With B1WC, we obtain for the point defect Sb_S (site 1 of 3) in AgCu2PS4 (Pmn21) (1 out of 16) (remark: doubtful: the moment doesn't fit the electron count, so bands are partly filled on this k-mesh) a computed width of the largest electronic gap close to EF of 0.840 eV, a computed HOMO-LUMO gap of 0.000 eV, a net spin magnetisation per cell of 0.741 Bohr magnetons and a maximum spin magnetic moment on a single atom of 0.248 Bohr magnetons.
With EV93, we obtain for the point defect In_i^0 in InGa6AlN8 (F-43m) (32-site supercell) a computed width of the largest electronic gap close to EF of 1.125 eV and a computed HOMO-LUMO gap of 0.000 eV.